compound & system & functional & remark & ΔΔE_ads vs. clean surface (positive = weaker binding) [eV] \\
\hline
HI* on Cl-precovered Rh(111), 6.0 Cl nm⁻² & in-plane cell area 1.01 nm² & r2SCAN+rVV10//rev-vdW-DF2 & the same calculation in rev-vdW-DF2 missed its lab check on clean surfaces; an adsorbed state may be short-lived; the slab's lower magnetic state isn't used & -0.05 \\